Calculated properties

We ran PBEsol, with independent particles on Pt₃AgIn₆ intermetallic (P3̄m1) (gap: HSE06) and found that its layer thickness d (OD = 3, λ = 193 nm) is 54 nm, its 193 nm refractive index (RI) of the film is 1.36 and its k (film, λ = 193 nm) is 2.02.